Simulation summary

## SiHCl3 adsorbed on Si-terminated tetragonal WSi2(112) precovered with 4.0 N(CH3)2 per nm², 1.24 nm² cell
rev-vdW-DF2 results
adsorbate Cl–Si bond length: 2.05 Å
adsorbate Si–H bond length: 1.48 Å

## SiH2Cl2 adsorbed on Si-terminated PtSi(011) (axes b < a < c) precovered with 3.8 CH2CHCH2 per nm², 1.58 nm² surface supercell
rev-vdW-DF2 results
adsorbate Cl–Si bond length: 2.06 Å
adsorbate Si–H bond length: 1.48 Å